| crystal | symmetry | system | functional | surface energy [J/m²] |
|---|---|---|---|---|
| Sc$_3$S$_4$(201) surface | C2/m | outermost layer S, subsurface Sc | r²SCAN | 0.59 |